Computed values

At the DFT-HSE06 level, a defect pair of substitutional barium on the hafnium site and substitutional niobium on the hafnium site (Ba_Hf–Nb_Hf) in monoclinic hafnium oxide (charge 0, spin 1/2, about C1 symmetry, nucleus: Nb with 7 O at 1.82 to 2.28 Å, part of the defect, 4.68 Å from the atom with the most spin) (remark: transition-metal guests' couplings missed their lab check; this charge is never the stable one) shows an A_iso(⁹³Nb) of -0.49 MHz and an axial part (A∥ − A_iso)/2 of the niobium-93 hyperfine tensor of 0.20 MHz.